HSE06 on r²SCAN geometries run on amorphous In-Zn-O with In:Zn = 5:1, In atom (bonded to 4 O; 3.60 Å from the defect) at an O vacancy holding two H (charge +2; as one H on metal and a hydroxyl; the missing O was bonded to 3 In; nearest metals In at 2.0 Å, In at 2.1 Å, In at 2.3 Å, Zn at 3.4 Å and In at 3.6 Å) (remark: such values missed their lab check, which had only other elements; a learned potential made the glass) finished: nuclear quadrupole interaction constant C_Q(¹¹⁵In) = 263 MHz
HSE06 on r²SCAN geometries run on amorphous In-Zn oxide (In:Zn = 2:1), In atom (neighbours O at 2.09, 2.12, 2.15, 2.21 and 2.28 Å; nearest metal Zn at 3.25 Å; 2.61 Å from the defect) at interstitial H (charge +1; as a hydroxyl; nearest metals In at 2.6 Å, In at 2.6 Å, In at 2.6 Å, In at 2.7 Å and Zn at 2.8 Å) (remark: such values missed their lab check, which had only other elements; a learned potential made the glass; includes a lasting rearrangement of the glass) finished: nuclear quadrupole interaction constant C_Q(¹¹⁵In) = 153 MHz, asymmetry parameter η of the electric field gradient tensor = 0.49